Computed values

UOs₂Si₂ in #12, neutral Os vacancy, 30-atom supercell, referenced to the pure elements by r2SCAN (remark: doubtful: it includes the strain energy of another functional's geometry) → defect formation energy 2.22 eV
CsScHgF6 in P312, neutral O interstitial, 27-atom cell, from the pure elements by LDA (remark: doubtful: it includes the strain energy of another functional's geometry) → defect formation energy 1.68 eV
Li₂TlI₃ in #115, neutral Tl vacancy, 48-atom supercell, referenced to the pure elements by SevenNet-0 (machine-learned potential) → defect formation energy 0.77 eV
Ge₁₃Si in #146, neutral Ge vacancy (site 5 of 5), 42-site supercell, μ_Si at the Si-rich limit by LDA (remark: doubtful: it includes the strain energy of another functional's geometry) → defect formation energy 2.66 eV
Mg₆CrS₈ in #225, neutral S vacancy (6-fold site), 30-atom supercell, referenced to the pure elements by HSE06 (remark: doubtful: it includes the strain energy of another functional's geometry) → defect formation energy 0.07 eV
BaTi₂Nb₂O₆ in #123, neutral O vacancy (3-fold site), 33-atom supercell, referenced to the pure elements by MACE-MPA-0+D3(BJ) (machine-learned potential) → defect formation energy 5.77 eV
AgIn₂Te₃I in #1, neutral Te antisite on the I site, 28-atom supercell, referenced to the pure elements by HSE06 (remark: doubtful: it includes the strain energy of another functional's geometry) → defect formation energy 1.43 eV
Y4Bi3 in I-43d, neutral Y vacancy, 28-atom cell, Y-rich by HSE06 (remark: doubtful: it includes the strain energy of another functional's geometry) → defect formation energy 0.79 eV
Ca2Ir3Si in R-3m, neutral Ir-on-Si antisite, 24-atom cell, from the pure elements by optB86b-vdW (remark: doubtful: it includes the strain energy of another functional's geometry) → defect formation energy 1.18 eV
VSbO₅ in #15, neutral interstitial Cu atom, 28-atom supercell, referenced to the pure elements by r2SCAN → defect formation energy 0.50 eV
IrPdCuGa in #216, neutral Pd vacancy, 32-atom supercell, referenced to the pure elements by HSE06 (remark: doubtful: it includes the strain energy of another functional's geometry) → defect formation energy 1.66 eV
In₅Bi₂Te in #42, neutral Bi antisite on the Te site, 32-atom supercell, referenced to the pure elements by r2SCAN → defect formation energy 0.63 eV
Ta₂Ru₃ in #139, neutral Ru vacancy (next to 6 Ru and 8 Ta), 25-site supercell, μ_Ru at the Ru-rich limit by OFR2 (remark: doubtful: it includes the strain energy of another functional's geometry) → defect formation energy 1.77 eV
Sr₂RhZn in #160, neutral Sr vacancy (site 2 of 2), 28-atom supercell, referenced to the pure elements by PBEsol → defect formation energy 2.20 eV
Mg2Ta2Ir3 in R-3m, neutral Ta-on-Mg antisite, 28-atom cell, from the pure elements by r2SCAN → defect formation energy 0.59 eV
SrCaPI in #160, neutral Sr vacancy, 28-atom supercell, referenced to the pure elements by PET-OMat-S (machine-learned potential) → defect formation energy 4.55 eV
Rh₃Zn in #194, neutral interstitial H atom, 24-site supercell, μ_Rh at the Rh-rich limit by r2SCAN → defect formation energy 0.01 eV
ScZrSnC in P-6m2, neutral Sc-on-Zr antisite, 32-atom cell, from the pure elements by r2SCAN → defect formation energy 0.18 eV
Y₂IrNi₃As₄ in #115, neutral As antisite on the Ni site (4-fold site), 30-atom supercell, referenced to the pure elements by SevenNet-l3i5 (machine-learned potential) → defect formation energy 1.80 eV
ordered Ga₀.₈₇₅Al₀.₁₂₅As₀.₈₇₅Sb₀.₁₂₅ in #160, neutral Sb antisite on the As site (site 3 of 7), 48-atom supercell, referenced to the pure elements by LDA (remark: doubtful: it includes the strain energy of another functional's geometry) → defect formation energy 0.59 eV
YSc₄ in #12, neutral Sc vacancy, 30-site supercell, μ_Y at the Y-rich limit by r2SCAN+D3(BJ) → defect formation energy 1.79 eV
ordered AlAs₀.₇₅Sb₀.₂₅ in #156, neutral interstitial Li atom, 64-atom supercell, referenced to the pure elements by optB88-vdW (remark: doubtful: it includes the strain energy of another functional's geometry) → defect formation energy 0.64 eV
Ca₅Pd₂Ge in #69, neutral Ca vacancy (site 1 of 3), 32-atom supercell, referenced to the pure elements by PET-OMat-S (machine-learned potential) (remark: doubtful: a label or description may not fit the structure that was computed) → defect formation energy 1.08 eV
Pt₁₂Pd₃Ga in #123, neutral Pd vacancy (site 2 of 2), 32-atom supercell, referenced to the pure elements by PBEsol → defect formation energy 0.96 eV
La₈Ge₅As in #82, neutral Ge vacancy (site 1 of 2), 28-atom supercell, referenced to the pure elements by r2SCAN+SOC (remark: doubtful: it includes the strain energy of another functional's geometry) → defect formation energy 3.00 eV
Y₃Ag₂Al in #164, neutral Ag vacancy, 36-atom supercell, referenced to the pure elements by MS-B86bl (remark: doubtful: it includes the strain energy of another functional's geometry) → defect formation energy 1.28 eV
RbMnI₃ in #2, neutral interstitial Li atom, 30-atom supercell, referenced to the pure elements by MS-B86bl (remark: doubtful: it includes the strain energy of another functional's geometry) → defect formation energy 0.12 eV
Ca₂Pt₃PdAl₄ in #115, neutral Ca antisite on the Al site (site 3 of 3), 30-atom supercell, referenced to the pure elements by r2SCAN → defect formation energy 1.66 eV
LaYTl₂S₄ in #10, neutral La antisite on the Tl site (site 1 of 2), 32-atom supercell, referenced to the pure elements by LAK (remark: doubtful: it includes the strain energy of another functional's geometry) → defect formation energy -0.86 eV
ordered Sc₀.₆₂₅In₀.₃₇₅N in #10, neutral N vacancy (site 2 of 4), 32-atom supercell, referenced to the pure elements by PBEsol → defect formation energy 2.48 eV
Hf₃AlC₂ MAX phase, neutral Hf vacancy (6-fold site), 36-atom supercell, referenced to the pure elements by PBEsol → defect formation energy 8.13 eV
Cd₆SSeTe₄ in #156, neutral Se antisite on the Te site (site 1 of 4), 36-atom supercell, referenced to the pure elements by PET-OMat-S+D3(BJ) (machine-learned potential) → defect formation energy -0.42 eV